Calculated properties

[r2SCAN molecular dynamics] fluorinated monoclinic HfO2(-111), with 18.3 F per nm², then modified (O replaced by 2 F: 2.3 per nm²), recoil ejection of HfF from the surface, kick along the outward normal to the group HfF as a whole, which has 4 Hf-F and 1 Hf-O bonds to the surface and whose Hf lies 2.01 Å below the highest atom, 1.31 nm² cell at 0 K, one trajectory after a recoil of 11.92 eV, the departing fragment being the kicked atoms with any ligands that hung on them, less any that have broken away: force pulling the departing fragment back (at 215.53 fs) = 1.26 eV/Å
[LAK on r2SCAN geometries] amorphous InZnO_x (In/Zn = 1/3), O atom (bonded to 1 In and 4 Zn at 1.96 to 2.52 Å), defect-free, quenched sample 5 (remark: such values missed their lab check; a learned potential made the glass): quadrupole coupling C_Q of ¹⁷O = -0.89 MHz
[r2SCAN+rVV10] wurtzite cadmium selenide (No. 186), Bi substitutional on Se (remark: the spin is unsure): unpaired electrons (charge +3) = 0.0, unpaired electrons (charge +1) = 2, unpaired electrons (charge 0) = 1, unpaired electrons (charge -1) = 0.0, local moment on the Bi atom (charge +1, in its PAW sphere) = 0.82 μB, local moment on the Bi atom (charge 0, in its PAW sphere) = 0.40 μB
[DFT-HSE06] F-decorated V_N near the interface between Si3N4 and the polar GaN surfaces, 5.1 Å into the amorphous Si3N4 from interface 1, the Ga face, (0001), of GaN against Si3N4 (remark: one site in one model; shallow levels aren't counted; includes a wider rearrangement of the stack): stable charge with the Fermi level at the VBM of GaN = 2 e, stable charge with the Fermi level at the CBM of GaN = 0.00 e
[DD-PBE0 on HSE06 geometries] α-aluminum oxide, Tc substitutional on Al, charge +2, spin 1, about C1 symmetry, nucleus: Al with 6 O at 1.79 to 2.12 Å, 2.88 Å from the atom with the most spin: quadrupole coupling eQVzz/h of ²⁷Al = -3.90 MHz, net spin on the atom (in its Voronoi cell) = 0.003 electrons
[one-shot HSE06 on r2SCAN+rVV10 orbitals and geometries] free-standing ZrO2 slab (parent phase: tetragonal P42/nmc, orientation: (101), cation layers: 6), indexed on a 3.6 × 3.6 × 5.2 Å cell, bare, doped with 1 Zn for Zr and 1 O vacancy per 45 Å² cell, dopants in the outermost cation layer (remark: the same calculation in r2SCAN+rVV10 missed its lab check; the doped film is only metastable; the doped film is only metastable with the dopants in the middle; includes a rearrangement of a face with the dopants in the middle): segregation energy from the film's middle (negative if favorable) = -1.324 eV per Zn
[LAK on r2SCAN geometries] amorphous form of Ga2O3, O atom (bonded to 3 Ga at 1.87 to 1.88 Å), defect-free, quenched sample 8 (remark: such values missed their lab check; a learned potential made the glass): quadrupole coupling C_Q of ¹⁷O = 5.02 MHz
[DD-PBE0 on HSE06 geometries] cubic yttria, Hf substitutional on Y neighboring a Hf substitutional on Y, charge -1, spin 1/2, on the Y site with 6 O at a mean 2.28 Å and the Y site with 6 O at a mean 2.28 Å, about C1 symmetry, nucleus: O with 4 Y at 2.23 to 2.27 Å, 4.42 Å from the atom with the most spin: isotropic ¹⁷O hyperfine coupling a = -14.0 MHz, axial ¹⁷O hyperfine coupling b (A∥ = a + 2b) = -3.32 MHz, quadrupole coupling eQVzz/h of ¹⁷O = -0.92 MHz, net spin on the atom (in its Voronoi cell) = 0.063 electrons
[binary-encounter-Bethe (BEB) theory on Hartree-Fock orbitals with an ωB97M-V threshold] gaseous MoCl(NCMe)2, name: bis(acetonitrile)chloromolybdenum (remark: not checked against measurements): peak total electron-impact ionization cross section = 19.4 Å²
[RPBE] single Pt atom adsorbed at an A-type, square-microfaceted step of Pd(111) (remark: the adatom is metastable, as it's lower once it enters or rearranges the surface; the slab's magnetism may be an artefact): energy at the step's foot relative to the terrace = -0.857 eV
[HSE06 + transition-state theory with a kT/h prefactor] regular aluminum–oxygen bond near the interface of Al2O3 on GaN(0001), 1.1 Å into the amorphous Al2O3 from interface 2, the N face, (000-1), of GaN against Al2O3, total charge 0, reaction: among the atoms of Al-O + HF, a step that breaks Al-O and O-H and forms Al-O and O-H (remark: one path at one site in one model; a more direct path may be much lower; not checked against measurements): log10 of the zero-point-corrected forward rate per second (at 125 °C) = -16.3, log10 of the zero-point-corrected forward rate per second (at 400 °C) = -4.2, log10 of the zero-point-corrected reverse rate per second (at 125 °C) = -11.7, log10 of the zero-point-corrected reverse rate per second (at 400 °C) = -1.4
[DD-r2SCAN] alpha-quartz silica (No. 154), F substitutional on O neighboring an O-site vacancy, net spin 0 μB at charge +3 and 1 μB at charge +2, in a metastable form at charge +2 (remark: one charge is never the lowest (negative U); the pair isn't bound at some charges; an unsure charge correction; one vibration describes it poorly; the carrier changes its orbital on the way; from an extrapolated curve; such barriers missed their lab check, and real ones can be far lower): Marcus capture barrier (electron capture at charge +3) = 0.41 eV
[harmonic transition-state theory on RPBE//rev-vdW-DF2] reaction Ru(tmm)(CO)3* → Ru(CH2C(CH)CH2)(CO)3* + H* on Al-terminated RuAl(100) precovered with 14.9 Al per nm², 1.61 nm² cell, tmm: trimethylenemethane (remark: the surface itself rearranges; the layer is metastable; a lower path, on which other bonds change too, may exist; may be too fast, as any rise to the separated fragments isn't counted): log10 of the reaction probability per collision from the gas (300 °C) = -13.7
[LAK with a full core hole on r2SCAN geometries] amorphous GaZnO_x (Ga/Zn = 1/5), O atom (neighbours Zn at 1.96 Å (which has 4 O), Zn at 1.99 Å (3 O), Zn at 2.06 Å (4 O), Zn at 2.10 Å (5 O); 2.49 Å from the defect) at an O vacancy (charge 0; the missing O was bonded to 1 Ga and 2 Zn; nearest metals Zn at 1.6 Å, Zn at 1.6 Å, Ga at 1.6 Å, Zn at 3.2 Å and Zn at 3.4 Å), 1 eV broadening, energy scale calibrated to ZnO's measured peak (remark: not checked against measurements; a learned potential made the glass): peak cross-section of the O K-edge absorption (1st of 3 peaks) = 1.09 Mb, peak cross-section of the O K-edge absorption (2nd of 3 peaks) = 0.57 Mb, peak cross-section of the O K-edge absorption (3rd of 3 peaks) = 0.58 Mb
[r2SCAN+rVV10] amorphous ZrSiO4 network, one H2O molecule, at one cell's bottleneck, in a ring of 1 Zr, 6 Si and 7 O atoms, centred 1.88 Å from the nearest atom of the undisturbed glass, closest contact H to O 1.92 Å, at the transition state (remark: a learned potential made the glass; for the intact gas, which may also react with the glass; a lower path may be missing): harmonic wavenumber of the guest with the glass held still (7th highest mode) = 330 cm-1, harmonic wavenumber of the guest with the glass held still (8th highest mode) = 260 cm-1
[rev-vdW-DF2] monolayer MgCl2 sliding on monolayer SnS2 from the antiparallel AbC AcB to the antiparallel AbC BaC configuration, sites lettered from the bottom, anions in capitals, strained to a common lattice (remark: not checked against measurements; this method probably binds layers somewhat too strongly): interlayer binding energy (in AbC AcB stacking) = 13.51 meV/Å², sliding barrier (out of AbC AcB stacking) = 11.37 meV per unit cell, sliding barrier per area (out of AbC AcB stacking) = 0.979 meV/Å², sliding barrier (out of AbC BaC stacking) = 11.09 meV per unit cell
[r2SCAN+rVV10] surface formed by adsorbing 4.4 HCl per nm² on hydroxylated MgO(111) with 13.1 bridging OH groups per nm², 0.92 nm² cell (remark: a rebuilt layer, which a real surface needn't reach): mean Bader charge (added H bonded to 1 O) = 0.63 e, mean H-O bond length (added H bonded to 1 O) = 1.014 Å
[DFT-HSE06] baddeleyite (zirconium dioxide), F substitutional on O neighboring a N substitutional on O, charge +1, spin 1/2, on the O site with 3 Zr at a mean 2.09 Å and the O site with 3 Zr at a mean 2.09 Å, about C1 symmetry, nucleus: Zr with 5 O at 2.05 to 2.22 Å, 1 N at 2.13 Å and 1 F at 2.35 Å, 2.13 Å from the atom with the most spin (remark: this charge is never the stable one; the isotropic part is numerically unsure by about 3 MHz; the isotropic part lacks core polarization): principal ⁹¹Zr hyperfine value (smallest in size) = 13.1 MHz, principal ⁹¹Zr hyperfine value (middle in size) = 15.0 MHz, principal ⁹¹Zr hyperfine value (largest in size) = 16.1 MHz
[rev-vdW-DF2] SiHSi adsorbed on the Rh(100) surface (remark: an adsorbate has partly split): shortest bond from adsorbate Si to surface Rh = 2.31 Å, Si-Si bond length within the adsorbate = 2.89 Å, Si-H bond length within the adsorbate = 1.50 Å
[ωB97X-D3(BJ)] gas-phase protolysis Ir(acac)(cod) + H2O2 → Ir(OOH)(cod) + Hacac, Hacac: acetylacetone (enol), acac: acetylacetonate, cod: 1,5-cyclooctadiene: activation entropy at 298 K and 1 bar (from separated reactants, singlet path) = -167.2 J/(mol K), zero-point contribution to the activation enthalpy (from separated reactants, singlet path) = 3.5 kJ/mol
[RPBE//rev-vdW-DF2] reaction Cu(P(CH3)3)(acac)* → Cu(P(CH3)3)* + acac* on Al-terminated θ-CuAl2(001) precovered with 15.9 Al per nm², 1.83 nm² cell, acac: acetylacetonate (remark: the saddle has no imaginary mode on a rigid slab; it binds differently on the clean surface; the clean surface's value is doubtful; the top lies below the separated reactants or products): energy of the transition state less that on the clean surface, both relative to the gas = 0.34 eV
[HISS] V_O defect in the interface region of a-HfO2 on a-In2O3, 2.0 Å into the amorphous HfO2 from interface 1, at a site bonded to 3 Hf + 1 In (remark: one site in one model; one charge is only metastable; a lower state of another sort isn't counted; not converged with the cell's size; a lower structure may be missing; the same calculation in HSE06 missed its lab check): transition level above valence band of amorphous In2O3 (+2/0) = 3.77 eV
[r2SCAN+rVV10] short-circuited Mo(110)/Hf0.5Zr0.5O2(001)/Mo(110) capacitor with a polar Pca2_1 film, 8 cation planes thick, ordered alloy, bcc Mo strained to fit the film, abrupt single-domain model, polarization counted from cubic fluorite, with V in place of all the outermost cations and 1/2 O added for each outermost cation at its top interface, polarized away from the top interface, at the interface that the polarization points toward (remark: not checked against measurements; the film reconstructed here): distance from the film's outermost cations to the electrode's first plane = 2.58 Å, buckling of the electrode's first plane = 0.30 Å, Bader charge of the nearer half of the electrode = 0.47 e/nm², mean Bader charge of the film's outermost O = -1.26 e, greatest height of the film's O beyond its outermost cations = 1.11 Å
[DD-r2SCAN] beta-Si3N4 (P63/m), C on N's site next to interstitial H, on the N site with 3 Si neighbours at a mean 1.74 Å, net spin 1 μB at charge -1 and 0 μB at charge -2, in a metastable form at charge -1 (remark: one charge is never the lowest (negative U); the pair isn't bound at some charges; one vibration describes it poorly; such values missed their lab check): Huang Rhys factor (charge -1, from the geometry of charge -2) = 7.6, effective phonon energy (charge -1, along the -1/-2 configuration coordinate) = 216 meV, Huang Rhys factor (charge -2, from the geometry of charge -1) = 22, effective phonon energy (charge -2, along the -1/-2 configuration coordinate) = 162 meV, emission width at 0 K (hole capture at charge -2) = 0.53 eV
[ωB97X-D3(BJ)] the gas-phase ligand exchange Al(CH3)2Cl + Al(N(CH3)2)3 → Al(N(CH3)2)(CH3)2 + Al(N(CH3)2)2Cl: Al-Cl distance (reacting bond in the first reactant) = 2.11 Å, Al-Cl Mayer bond order (reacting bond in the first reactant) = 1.14, Hirshfeld charge on the Al in the first reactant = 0.58 e, Al-N distance (reacting bond in the second reactant) = 1.78 Å, Al-N Mayer bond order (reacting bond in the second reactant) = 1.11, Hirshfeld charge on the Al in the second reactant = 0.58 e
[DFT-r2SCAN] interstitial H in amorphous In-Hf-Zn oxide (In:Hf:Zn = 3:1:2), charge -1, with H bonded to In at 1.79 Å, Hf at 2.11 Å, and 2.38 Å from the nearest O (remark: a learned potential made the glass; this method's wavenumbers just missed their lab check): highest harmonic wavenumber of H = 1672 cm-1, Bader charge of H = -0.48 e
[DD-PBE0 on HSE06 geometries] zinc-blende InP (F-43m), C on P's site next to a vacancy of P, charge +1, spin 1/2, about Cs symmetry, nucleus: P with 4 In at 2.53 to 2.58 Å, 2.53 Å from the atom with the most spin (remark: this charge is never the stable one): net spin on the atom (in its Voronoi cell) = 0.041 electrons
[r2SCAN+rVV10//rev-vdW-DF2] reaction Ti(N(CH3)2)3(Cp)* → Ti(CH3NCH2)(N(CH3)2)2(Cp)* + H* on Si-terminated C54-TiSi2(111) precovered with 13.2 H per nm², 1.82 nm² cell (remark: the same calculation in rev-vdW-DF2 missed its lab check on clean surfaces' barriers; the surface itself rearranges; the layer rearranges into a lower form than its reference; the layer has a lower arrangement that the search missed; counts from the reactant's rearranged layer; the top may be too high, as its layer is in a higher form than the reactant's; the search may have missed a lower arrangement of the layer; may include a further rebuilding of the surface; no saddle, and the path may rise further): energy of the proposed path's top above the adsorbed reactant = 1.13 eV
[DFT-r2SCAN] amorphous In-Ga-Zn oxide (In:Ga:Zn = 2:3:1), In atom (bonded to 6 O; 2.34 Å from the defect) at interstitial H (charge -1; as a hydroxyl; nearest metals In at 2.3 Å, Ga at 2.5 Å, Ga at 2.6 Å, Ga at 2.7 Å and Zn at 3.0 Å) (remark: such values missed their lab check, which had only other elements; a learned potential made the glass; metals trap two of the electrons, and in HSE06 such forms are almost never as stable as charge +1; includes a lasting rearrangement of the glass): quadrupole coupling C_Q of ¹¹⁵In = 116 MHz, field-gradient asymmetry η = 0.85
[r2SCAN with half a core hole] amorphous InGaO_x (In/Ga = 1/5), O atom (neighbours Ga at 1.83 Å (which has 4 O), Ga at 1.86 Å (4 O), In at 2.27 Å (5 O); 3.31 Å from the defect) at an O vacancy (charge 0; the missing O was bonded to 3 Ga; nearest metals Ga at 1.7 Å, Ga at 2.2 Å, Ga at 2.2 Å, Ga at 3.4 Å and Ga at 3.5 Å) (remark: such values missed their lab check; a learned potential made the glass; includes a lasting rearrangement of the glass): shift of the onset of the O K-edge absorption (relative to the same atom without the defect) = -0.47 eV, shift of the centroid of the O K-edge absorption (relative to the same atom without the defect) = -0.60 eV
[binary-encounter-Bethe (BEB) theory on G0W0 levels//ωB97X-D3(BJ)] gaseous SnMe3(NHtBu), name: (tert-butylamido)trimethyltin (remark: not checked against measurements): total electron-impact ionization cross section at 10 eV = 0.309 Å², total electron-impact ionization cross section at 12 eV = 1.30 Å², total electron-impact ionization cross section at 15 eV = 4.22 Å², total electron-impact ionization cross section at 20 eV = 11.0 Å², total electron-impact ionization cross section at 30 eV = 20.4 Å², total electron-impact ionization cross section at 50 eV = 27.5 Å²
[rev-vdW-DF2] bare Co(0001), band of the Co-C stretch of CH bonded to two C and Co (mixed with the motion of the slab's own bonds; one mode per cell) at the reacting site after the step aniline → NHPh* + H* (aniline dissociates at a bond to H), 0.8 nm² cell (remark: the product may have lower forms): mean length of the stretching bonds = 2.030 Å